First-principles data

Within DFT (r2SCAN), ZnCdSeTe (Cc) is found to have a length of lattice vector a of 8.682 Å, a b lattice parameter of 8.680 Å and a lattice parameter c of 7.405 Å. AgPS (Pnma) was studied in hybrid DFT (HSE06), where its length of lattice vector a equals 12.02 Å, its b lattice parameter equals 3.546 Å, its lattice parameter c equals 5.916 Å, its mass density equals 4.503 g/cm^3, its average nearest-neighbor distance equals 2.192 Å and its min. internuclear distance equals 2.066 Å. Within r2SCAN+SOC, the (110) InPdPtCa surface (F-43m) (4.7 Å thick film) (remark: doubtful) is found to have a mean density of states in a window of roughly ±0.2 eV centred on E_F of 0.324 states/eV per atom. A (10-10) film of Mg3Y3Ir2Au (about 13 Å thick (on the ordered crystal's own axes), with La for the outermost Y) was studied in hybrid DFT (HSE06), where its work function Φ equals 2.40 eV. Within hybrid DFT (HSE06), the (010) CuLaSrSe3 surface (P21/m) (10.3 Å thick film) is found to have an electron affinity χ of 3.50 eV. A Pb_In center in InRu2Y3 (P4/mmm) (site fraction 1/4) was studied in DFT (r2SCAN), where its length of lattice vector a equals 3.461 Å, its lattice parameter c equals 11.07 Å, its doped-site bond distance d_avg, averaged over the 14 nearest neighbours equals 3.433 Å and its relative change in volume per atom equals 0.701 %. Within DFT-PBEsol, a film with its surfaces parallel to the (110) planes of ZnNaK2F6 (≈9 Å thick, F → Cl substitution at the outermost F sites) is found to have an average nearest-neighbor distance of 2.175 Å, a geometric thickness (center to center of the outermost atoms) of 10.16 Å and a substituent–host NN distance in the slab of 2.773 Å. Within hybrid DFT (HSE06), a Cd_Mg center (site 1 of 2) in clinoenstatite-type MgGeO3 (site fraction 1/8) is found to have a length of lattice vector a of 9.697 Å, a b lattice parameter of 9.083 Å, a lattice parameter c of 5.200 Å, a doped-site bond distance d_avg, averaged over the 6 nearest neighbours of 2.251 Å and a relative change in volume per atom of 2.812 %.